DFT results

monoclinic cesium stannate (Cs2SnO3) in C2/m
functional: DFT (r2SCAN)
energy of formation: -1.66 eV per atom

hexagonal magnesium boronitride
functional: hybrid DFT (HSE06)
calculated band gap: 2.59 eV

trigonal Sb3AsSe5S in P3m1
functional: r2SCAN+rVV10
net moment: 0.00 μB per atom

monoclinic Na2CrF4 in P2_1/c
functional: r2SCAN+U
remark: the magnetic order is undecided
net moment: 0.57 μB per atom

Pt2Ag in P-3m1, (01-14) surface
functional: r2SCAN+rVV10
surface energy: 2.00 J/m²

monoclinic BaYbMg3F10 in P2_1/c
functional: DFT (r2SCAN)
calculated least direct gap: 0.79 eV

trigonal KTa2Co2BiSb2 in P3m1, temperature: 300
functional: DFT (r2SCAN)
lattice thermal conductivity along c at 300 K by the Boltzmann equation in r2SCAN: 1.35 W/(m K)

Th3P4-type Th3As4, temperature: 300, mass of: As, mass: 12.0
functional: Boltzmann equation in r2SCAN, with As's mass set to 12
share of the lattice thermal conductivity that is tunnelling between modes at 300 K by the Boltzmann equation in r2SCAN, with one element's mass changed: 4.76 %
share of the heat-carrying phonons' scattering that is by four-phonon collisions at 300 K by the Boltzmann equation in r2SCAN, with one element's mass changed: 2.6 %
free path beyond which half of the heat is carried at 300 K by the Boltzmann equation in r2SCAN, with one element's mass changed: 46.1 nm
lattice thermal conductivity along a at 300 K by the Boltzmann equation in r2SCAN, with one element's mass changed: 4.27 W/(m K)
lattice thermal conductivity along b at 300 K by the Boltzmann equation in r2SCAN, with one element's mass changed: 4.27 W/(m K)
lattice thermal conductivity along c at 300 K by the Boltzmann equation in r2SCAN, with one element's mass changed: 4.27 W/(m K)

cubic CuMn3Se4 in P-43m
functional: DFT (r2SCAN)
density: 4.75 g/cm³
cohesive energy: 3.68 eV/atom
states at Fermi level: 0.311 per eV per atom

Zn2InOF5 in Pmn21
functional: G0W0@r2SCAN
electrons' onset of fast impact ionisation by G0W0: 14.4 eV
calculated band gap by G0W0, as the ionisation rates use it: 5.31 eV
holes' onset of fast impact ionisation by G0W0: 12.7 eV
lifetime of electrons 15 eV above the conduction bottom by G0W0: 7.71 fs

rhombohedral Ti6W3Hg in R3m
functional: r2SCAN+rVV10
energy of formation: 0.04 eV per atom

monoclinic Cu2CdSiTeSe3 in Cm
functional: DFT (r2SCAN)
lattice thermal conductivity along a at 300 K by the Boltzmann equation in r2SCAN: 3.31 W/(m K)
lattice thermal conductivity along b at 300 K by the Boltzmann equation in r2SCAN: 3.44 W/(m K)
lattice thermal conductivity along c at 300 K by the Boltzmann equation in r2SCAN: 2.97 W/(m K)
free path beyond which half of the heat is carried at 300 K by the Boltzmann equation in r2SCAN: 147.8 nm
mean lattice thermal conductivity with one isotope of each element at 300 K by the Boltzmann equation in r2SCAN: 3.26 W/(m K)
share of the heat-carrying phonons' scattering that is by four-phonon collisions at 300 K by the Boltzmann equation in r2SCAN: 14.4 %